Computed values

Task: estimate the HSE06+D3(BJ) result for a neutral Se-on-Te antisite (site 5 of 6) in BiSb5Se3Te6 (P3m1) (45-atom cell).
Answer: theoretical width of the largest electronic gap close to E_F 0.529 eV and theoretical electronic gap between occupied and empty levels 0.529 eV

Task: estimate the WC result for wolframite-type ScTaO₄.
Answer: theoretical width of the largest electronic gap close to E_F 4.101 eV and theoretical electronic gap between occupied and empty levels 4.101 eV

Task: estimate the PET-OMat-S+D3(BJ) (machine-learned potential) result for the (010) ordered Mg₀.₅Zn₀.₅Te surface (Pna2₁) (4.4 Å film).
Answer: surface energy per unit area 0.39 J/m²

Q: What does PET-MAD-S 1.6 (machine-learned potential) give for Ba₂Ca₃Ag₂ (C2/m) (remark: doubtful: it relaxed to a cell whose proportions differ from the given one's by over 8%)?
A: The volume is 37.8 Å³ per atom.

Task: estimate the PBEsol result for the (101) Rh₂AgSn₂ surface (P4/mbm) (11.4 Å film).
Answer: theoretical bandgap energy 0.00 eV

Q: What does r2SCAN give for La₂Ir₂Cu (Immm)?
A: The volume is 21.4 Å³ per atom.

Q: What does HSE06 give for the (101̄0) Mg₂Ge surface (P6̄2m) (6.2 Å film)?
A: The E_vac − E_F is 3.97 eV.

Task: estimate the HSE06 result for the (112̄0) HgGeS surface (P3m1) (10.7 Å film).
Answer: electron affinity χ 4.01 eV

Task: estimate the r2SCAN result for Au13Cu2 (P-1).
Answer: unit-cell edge length a 4.990 Å, b lattice parameter 7.062 Å, c-axis lattice parameter 7.574 Å, density 17.67 g cm⁻³, average nearest-neighbor distance ⟨d_NN⟩ 2.813 Å and shortest nearest-neighbor distance 2.807 Å

Task: estimate the PBEsol result for the (010) CuHgSI surface (Pna2₁) (4.2 Å film).
Answer: VBM depth below vacuum 5.26 eV

Q: What does HSE12s give for Ti4Bi3Sb (R3)?
A: The volume is 20.6 Å³ per atom.

Q: What does EV93 give for ScBiSb₂S₆ (Cm) (remark: doubtful)?
A: The orientationally averaged electronic relative permittivity ε_r,∞ is 11.49 and the mean long-wavelength refractive index is 3.390.

Q: What does PBEsol give for the (11-20) surface of CaPuO4 (R-3m) (5.8 Å film) (remark: doubtful)?
A: The E_vac − E_F is 4.17 eV.

Q: What does PBEsol give for NbRu3Co2Al4 (P4mm)?
A: The lowest zone-center optical phonon frequency (negative if imaginary) is 75.67 cm⁻¹.

Task: estimate the rev-vdW-DF2 result for the (110) MgSc₂Ir surface (P4/mmm) (17.6 Å film).
Answer: E_vac − E_F 3.65 eV

Q: What does HSE06 give for the (100) SrCuZnGe₂ surface (P4/nmm) (4.3 Å film) (remark: doubtful)?
A: The electronic density of states near the Fermi level (within about 0.2 eV) is 0.296 states/eV per atom.

Q: What does HSE06 give for the (110) Ru₂AgCu₃ surface (Amm2) (4.4 Å film) (remark: doubtful: it includes the strain energy of another functional's geometry)?
A: The surface energy per unit area is 1.09 J/m².

Task: estimate the optB88-vdW result for Sr substituting for Ba (site 2 of 2) in Ba2BiNbO6 (C2/c) (1 in 8) (remark: doubtful: it includes the strain energy of another functional's geometry).
Answer: energy of substitution 0.08 eV

Task: estimate the PBEsol result for the (100) CdHg₄S₂Se₃ surface (I4̄m2) (4.3 Å film).
Answer: VBM depth below vacuum 5.36 eV

Q: What does HSE06 give for the (0001) Nb₄VSn₂ surface (R3̄m) (13.1 Å film)?
A: The theoretical bandgap energy is 0.00 eV.

Q: What does r2SCAN give for Sc substituting for Y (16-fold site) in Y3Ru3Ga8 (C2/m) (1 in 6)?
A: The unit-cell edge length a is 13.15 Å, the b lattice parameter is 9.605 Å, the c-axis lattice parameter is 4.163 Å, the average distance from the dopant site to its 16 nearest neighbors is 3.212 Å and the relative variation of the volume per atom is -0.950 %.

Q: What does PBEsol give for a neutral aluminum antisite on the silver site in NiAgCu₄Al₂ (R3m) (32-atom cell, from the pure elements)?
A: The formation energy E_f is -0.54 eV.

Task: estimate the HSE06 result for a nanosheet of Na₂TcI₆ (R3̄) (3 layers).
Answer: E_vac − E_F 6.18 eV

Q: What does PBEsol give for TiTa₂NbC₄ (P4/mmm)?
A: The theoretical bandgap energy is 0.00 eV.